Calculated properties

the aqueous equilibrium [VOCl2(H2O)3]⁺ ⇌ [VOCl2(OH)(H2O)2] + H⁺ by r²SCAN-D4/SMD//B3LYP-D4 with no outer waters and a literature proton hydration energy (remark: the same calculation in ωB97M-V/SMD missed its lab check; the method's mean absolute error on like measurements is 4.0 log units) => pKa at 25 °C -12.1
3-atom Mo cluster on chlorinated monoclinic HfO2(-111), with 2.3 terminal Cl and 6.9 bridging Cl per nm², lowest-energy motif found, surface reactions not excluded by PBEsol (remark: the same calculation in r2SCAN+rVV10 missed its lab check; it reacts with the surface, and a lower structure may well be missing; the program warned about an electronic state) => binding energy per atom against isolated adatoms (positive if bound) 1.37 eV, energy per atom relative to the bulk metal 2.90 eV, binding energy per atom against free atoms (positive if bound) 4.22 eV
gas-phase dissociation Ti(OiPr)4 → Ti(OiPr)3 + OiPr by B2GP-PLYP-D3(BJ)//ωB97X-D3(BJ) (remark: not checked against measurements) => bond dissociation energy at 0 K 4.36 eV
wurtzite AlN with Lu on 16.7% of the cation sites, (0001) film at 0% biaxial strain, one quasi-random Al40Lu8N48 cell, lowest unconstrained path found for polarization reversal in 48 formula units by HSE06 on r²SCAN+rVV10 geometries (remark: not checked against measurements) => switching barrier 72.0 meV per formula unit
clean Ru(0001) surface, adsorbed product of the step ZnEt* → Zn* + Et* (earlier: ZnEt2 dissociates at its bond to Et), adsorption density 0.99 nm⁻² by r²SCAN on r²SCAN+rVV10 geometries (remark: the product may have lower forms) => work function with the adsorbate 3.90 eV
IGZO (InGaZnO4) (P2/m), substitutional silver on the gallium site (AgGa), cation-ordered structure, total magnetic moment 0 μB for q = 0 and 1 μB for q = -1 by HISS => mass-weighted displacement ΔQ between the charge states (0/-1) 1.91 amu^½ Å, largest displacement of an atom between the charge states (0/-1) 0.16 Å
amorphous InGaZnO_x (In/Ga/Zn molar ratio 2/1/2), Ga atom (bonded to 4 O at 1.82 to 1.87 Å), pristine structure from quench run 2 by LAK on r²SCAN geometries (remark: such values missed their lab check; a learned potential made the glass) => quadrupole coupling C_Q of ⁷¹Ga 10.0 MHz
hydroxylated α-quartz SiO2(0001) (9.7 geminal silanols/nm²), etch step (*O)SiF3 + HBr(g) → *OH + SiBrF3(g) (HBr breaking the last Si-O back bond; once the site has reacted with 1 HF), simulation cell of 1.44 nm² by HSE06-D3(BJ)//r²SCAN+rVV10 with a CCSD(T) cluster correction (remark: not checked against measurements) => adsorption energy before reaction (negative if bound) -0.25 eV, reaction energy (from the separated reactants to the separated products) 0.43 eV, reaction energy (from the separated reactants to the adsorbed products, before desorption) 0.02 eV, desorption energy of the gaseous product 0.41 eV
amorphous In-Ga-Zn oxide (In:Ga:Zn = 1:1:2), Zn atom (bonded to 3 O and 1 H; to 4 O without the defect; 1.77 Å from the defect) at an O vacancy holding one H (charge +1; as H on metal; the missing O was bonded to 1 In, 1 Ga and 2 Zn; nearest metals Zn at 2.0 Å, Zn at 2.0 Å, In at 2.2 Å, Ga at 2.5 Å and Zn at 3.4 Å) by HSE06 on r²SCAN geometries (remark: such values missed their lab check; a learned potential made the glass) => quadrupole coupling C_Q of ⁶⁷Zn -24.5 MHz
Co monomer at an A step (square microfacet) on Ni(111) by RPBE (remark: the same calculation in r2SCAN+rVV10 missed its lab check on barriers) => hopping barrier on the upper terrace 0.095 eV, hopping barrier along the step's foot 0.460 eV, barrier for descending the step by a hop, from its upper edge 0.555 eV, Ehrlich-Schwoebel barrier by a hop (descent saddle less terrace saddle) 0.461 eV, barrier for descending the step by exchange, from its upper edge 0.320 eV, Ehrlich-Schwoebel barrier by exchange (descent saddle less terrace saddle) 0.226 eV
polar orthorhombic (Pca21) ZrO2 with Y on 3.12% of the cation sites and Ta on 3.12% of the cation sites, zero external stress, one Zr30YTaO64 SQS supercell, one domain, index 1 for the long axis and 3 for the polar axis, pointing along P relative to fluorite by PBEsol (remark: not checked against measurements) => elastic constant C44 81 GPa, elastic constant C55 83 GPa, elastic constant C66 119 GPa
amorphous In-Ga-Zn oxide (In:Ga:Zn = 1:2:1), O atom (bonded to 3 In and 1 Zn; 2.69 Å from the defect) at interstitial H (charge -1; as a hydroxyl; nearest metals Ga at 2.3 Å, In at 2.5 Å, Ga at 2.6 Å, In at 2.8 Å and Ga at 2.9 Å) by r2SCAN (remark: not checked against measurements; a learned potential made the glass; it may ionize in a larger cell; metals trap two of the electrons, and in HSE06 such forms are almost never as stable as charge +1; includes a lasting rearrangement of the glass; without the cell's charged background, about 0.2 eV higher per unit of positive charge; with the core hole its sign may differ) => initial-state O 1s binding-energy shift (relative to its element's mean in the defect-free film) 0.08 eV, initial-state O 1s binding-energy shift (relative to the same atom without the defect) -0.18 eV